Computed values

1. MoTiS3Se (space group P3m1, #156), neutral H_{i} defect, 24-atom cell: GFN1-xTB (tight binding) (remark: doubtful: it relaxed to a cell whose proportions differ from the given one's by over 8%) electronic DOS in a window of about ±0.4 eV centered on the Fermi energy 0.307 states/eV per atom